First-principles data

## α-cristobalite SiO2(101) with 4.9 single silanols per nm², band of the Si-O stretch of OH bonded to Si (mixed with the bend of CH bonded to two C and Hf; the lower in wavenumber of 2 such; 2 modes per cell) at the reacting site after the step O-H* + HfCp(NMe2)3 → O-Hf(C5H5)(NMe2)2* + HNMe2, 1.6 nm² cell
DFT-PBEsol results
remark: such values missed their lab check in r2SCAN+rVV10; the product may have lower forms
intensity-weighted harmonic frequency ΣI_iω_i/ΣI_i: 897 cm-1